DFT results

Formula & System & Functional & Remark & Hill bulk modulus [GPa] & Hill shear modulus [GPa] \\
\hline
polar orthorhombic (Pca21) ZrO2 with V on 12.5% of the cation sites and compensating vacancies on 3.12% of the cation sites & stress-free, one quasi-random Zr27V4O64 cell & hybrid DFT (HSE06) & not checked against measurements; the polar phase is strongly distorted; uncertain, as one strain is very soft & 123 & 62 \\
HfO2 (polar orthorhombic Pca2₁) doped with Mn on 6.25% of the cation sublattice and charge-balanced by vacancies on 3.12% of O sites & 0 GPa, Hf30Mn2O62 quasirandom supercell, single configuration & DFT (LDA) & not checked against measurements & 220 & 104 \\
tetragonal (P42/nmc) ZrO2 with Y on 3.12% of the cation sites, Ga on 3.12% of the cation sites and compensating vacancies on 1.56% of the O sites & stress-free, one quasi-random Zr30YGaO63 cell & r²SCAN+rVV10 & not checked against measurements & 191 & 74 \\
polar orthorhombic ZrO2 whose cation sites are 6.25% La and 6.25% Gd, with 3.12% of the O sites vacant to compensate & 0 GPa, Zr28La2Gd2O62 quasirandom supercell, single configuration & hybrid DFT (HSE06) & not checked against measurements; the polar phase is strongly distorted; uncertain, as one strain is very soft & 195 & 79 \\
zirconium-doped HfO2 in the polar Pca2_1 phase, Zr on 50% of cation sites & 0 GPa, Hf16Zr16O64 quasirandom supercell, single configuration & r²SCAN+rVV10 & not checked against measurements & 221 & 116 \\
HfO2 (polar orthorhombic Pca2₁) doped with La on 6.25% of the cation sublattice and charge-balanced by vacancies on 1.56% of O sites & 0 GPa, Hf30La2O63 quasirandom supercell, single configuration & hybrid DFT (HSE06) & not checked against measurements & 200 & 104 \\
Cr-doped monoclinic Hf0.5Zr0.5O2 (P21/c) with Cr on 18.8% of cation sites and charge-compensating vacancies on 4.69% of O sites & 0 GPa, Hf13Zr13Cr6O61 quasirandom supercell, single configuration & r²SCAN+rVV10 & not checked against measurements; the atoms moved further after the cell was relaxed, which leaves some stress & 184 & 83 \\
Pca2_1 Hf0.5Zr0.5O2:Ge with 6.25% Ge on the cation sublattice and 3.12% uncompensated O vacancies on the O sublattice & 0 GPa, Hf15Zr15Ge2O62 quasirandom supercell, single configuration & hybrid DFT (HSE06) & not checked against measurements & 179 & 98 \\
polar o-ZrO2 co-doped on the cation sublattice with Y (3.12%) and V (3.12%) & 0 GPa, Zr30YVO64 quasirandom supercell, single configuration & DFT (LDA) & not checked against measurements & 204 & 101 \\
HfO2 (polar orthorhombic Pca2₁) doped with B on 6.25% of the cation sublattice and charge-balanced by vacancies on 1.56% of O sites & 0 GPa, Hf30B2O63 quasirandom supercell, single configuration & DFT (LDA) & not checked against measurements & 219 & 103 \\
polar orthorhombic ZrO2 whose cation sites are 6.25% Y and 3.12% Ce, with 1.56% of the O sites vacant to compensate & 0 GPa, Zr29Y2CeO63 quasirandom supercell, single configuration & DFT (LDA) & not checked against measurements & 221 & 98 \\
polar o-Hf0.5Zr0.5O2 co-doped on the cation sublattice with Y (12.5%) and W (6.25%) & 0 GPa, Hf13Zr13Y4W2O64 quasirandom supercell, single configuration & DFT (PBEsol) & not checked against measurements & 187 & 94 \\
Pca2_1 HfO2:Sn with 6.25% Sn on the cation sublattice and 3.12% uncompensated O vacancies on the O sublattice & 0 GPa, Hf30Sn2O62 quasirandom supercell, single configuration & hybrid DFT (HSE06) & not checked against measurements & 190 & 105 \\
polar orthorhombic (Pca21) ZrO2 with 6.25% Ce on the cation sites, the dopants filling adjacent cation planes in turn, normal to the b axis & unstrained Zr30Ce2O64 supercell & DFT (r2SCAN) & not checked against measurements & 202 & 102 \\
polar Pca2₁ ZrO2 with cation-site Ga and anion-site F fractions of 12.5% and 6.25% respectively & 0 GPa, Zr28Ga4O60F4 quasirandom supercell, single configuration & DFT (r2SCAN) & not checked against measurements; uncertain, as one strain is very soft & 175 & 77 \\
Hf0.75Zr0.25O2 (polar orthorhombic Pca2₁) doped with Sr on 6.25% of the cation sublattice and charge-balanced by vacancies on 3.12% of O sites & 0 GPa, Hf23Zr7Sr2O62 quasirandom supercell, single configuration & hybrid DFT (HSE06) & not checked against measurements & 196 & 99 \\
Gd-doped tetragonal (P42/nmc) ZrO2 with Gd on 6.25% of cation sites and compensating vacancies on 1.56% of O sites & 0 GPa, Zr30Gd2O63 quasirandom supercell, single configuration & r²SCAN+rVV10 & not checked against measurements & 193 & 76 \\
polar o-phase HfO2 (Pca2_1) doped with La on 6.25% of cation sites, with 1.56% of the O sites vacant for charge compensation and a further 1.56% vacant uncompensated & 0 GPa, Hf30La2O62 quasirandom supercell, single configuration & DFT (r2SCAN) & not checked against measurements & 200 & 104 \\
cerium-doped Hf0.5Zr0.5O2 in the polar Pca2_1 phase, Ce on 3.12% of cation sites & 0 GPa, Zr16Hf15CeO64 quasirandom supercell, single configuration & r²SCAN+rVV10 & not checked against measurements & 219 & 112 \\
Sc-Nb co-doped m-ZrO2 (P21/c), 6.25 cat% Sc and 6.25 cat% Nb & 0 GPa, Zr28Sc2Nb2O64 quasirandom supercell, single configuration & r²SCAN+rVV10 & not checked against measurements & 168 & 92 \\
polar orthorhombic (Pca21) ZrO2 with Ca on 3.12% of the cation sites and Ta on 6.25% of the cation sites & stress-free, one quasi-random Zr29Ta2CaO64 cell & hybrid DFT (HSE06) & not checked against measurements & 201 & 106 \\
polar o-Hf0.5Zr0.5O2 co-doped on the cation sublattice with Mg (3.12%) and W (3.12%) & 0 GPa, Hf15Zr15MgWO64 quasirandom supercell, single configuration & DFT (PBEsol) & not checked against measurements & 202 & 104 \\
polar orthorhombic (Pca21) HfO2 with In on 12.5% of the cation sites and Nb on 12.5% of the cation sites & stress-free, one quasi-random Hf24In4Nb4O64 cell & DFT (LDA) & not checked against measurements & 218 & 110 \\
polar o-ZrO2 co-doped on the cation sublattice with Sc (12.5%) and Ta (12.5%) & 0 GPa, Zr24Sc4Ta4O64 quasirandom supercell, single configuration & DFT (LDA) & not checked against measurements & 219 & 109 \\